According to B2GP-PLYP-D3(BJ)//ωB97X-D3(BJ), the gas-phase dissociative ionization e⁻ + Ta(OEt)5 → Ta(OEt)4⁺ + OEt + 2 e⁻ (remark: not checked against measurements; a structure keeps a stray imaginary mode) has a thermodynamic energy threshold E_thr at 0 K of 8.73 eV.
At the PBE0-D3(BJ)//ωB97X-D3(BJ) level, the gas-phase dissociative ionization e⁻ + GaHBr → GaBr + H⁺ + 2 e⁻ (remark: not checked against measurements) shows a thermodynamic energy threshold E_thr at 0 K of 14.63 eV.
According to PBE0-D3(BJ)//ωB97X-D3(BJ), the formation of the NbO(OH)⁺/OH⁻ ion pair in electron collisions with free NbO(OH)2 molecules (remark: not checked against measurements) has a thermodynamic energy threshold E_thr at 0 K of 10.97 eV.
According to ωB97M-V//ωB97X-D3(BJ), the gas-phase dissociative electron attachment e⁻ + P(O)H2 → PH2⁻ + O (remark: not checked against measurements) has a thermodynamic energy threshold E_thr at 0 K of 3.39 eV.